DFT results

We ran r²SCAN+rVV10 on K3Ce3TiSe8 [R-3m] and found that its mean Bader charge (K) is 0.81 e, its mean Bader charge (Ce) is 1.80 e, its mean Bader charge (Ti) is 1.80 e and its mean Bader charge (Se) is -1.20 e.
When Na2NiMnO4 [P2/m] is calculated with r²SCAN+U, the other spins edge below the valence band top is 0.92 eV and the other spins edge above the conduction band bottom is 0.91 eV.
When CsCeAgSe3 [P2_1/m] is calculated with r²SCAN+rVV10, the nearest neighbours (Ag–Se) is 2.65 Å, the nearest neighbours (Ce–Se) is 2.79 Å and the nearest neighbours (Cs–Se) is 3.63 Å.
We ran r²SCAN shifted to the HSE06 gap on NaAcBe2H8 [P-3] and found that its onset of direct absorption at 1 per μm is 5.01 eV, its calculated onset above band gap is 0.04 eV, its onset of direct absorption at 10 per μm is 5.19 eV, its direct absorption at 589 nm is 0.00 per μm and its efficiency of an ideal solar cell 0.5 μm thick by direct absorption is 0.0 %.
When SrCo3(P2O7)2 [P2_1/c] is calculated with r²SCAN+U, the elastic constant (C44) is 48.8 GPa, the elastic constant (C55) is 54.6 GPa, the elastic constant (C66) is 53.1 GPa, the elastic constant (C15) is -4.1 GPa, the elastic constant (C25) is 9.6 GPa and the elastic constant (C35) is 7.7 GPa.
We ran r2SCAN meta-GGA on Sr2CaRh2 [Immm] and found that its field gradient Vzz (Sr) is -2.71 ×10²¹ V/m², its field gradient's asymmetry (Sr) is 0.82, its quadrupole coupling size (Sr) is 20.0 MHz, its highest NQR line (Sr) is 3.14 MHz, its field gradient Vzz (Ca) is 4.91 ×10²¹ V/m² and its field gradient's asymmetry (Ca) is 0.59.
We ran r²SCAN+U+rVV10 on AgMoCl6 [R-3] and found that its site moments (Ag) is -0.18 μB, its site moments (Mo) is 1.17 μB and its site moments (Cl) is -0.06 μB.
We ran r²SCAN+rVV10 on La4SnSbN [Cmcm] and found that its volume is 30 Å³ per atom.
When C7H13Cl3HgN2 [Cc] is calculated with r²SCAN+rVV10, the elastic constant (C11) is 22.2 GPa, the elastic constant (C12) is 8.3 GPa, the elastic constant (C13) is 7.0 GPa, the elastic constant (C22) is 19.4 GPa, the elastic constant (C23) is 7.3 GPa and the elastic constant (C33) is 14.4 GPa.
When NbPtCuZn [F-43m] is calculated with r2SCAN meta-GGA, the states at the Fermi level is 0.21 per eV per atom.
We ran r²SCAN+U on Al2VO5 [Cmcm] and found that its electron mass (along a) is 1.5 m_e, its electron mass (along c) is 3.3 m_e and its electron mass (along b) is 4.2 m_e.
When Np(HPO3)2 [C2/m] is calculated with r²SCAN+rVV10, the electrons per atom (filled shells, P 3p) is 1.4, the band centre from the valence band top (filled shells, P 3p) is -6.52 eV, the electrons per atom (filled shells, O 2p) is 4.9 and the band centre from the valence band top (filled shells, O 2p) is -3.97 eV.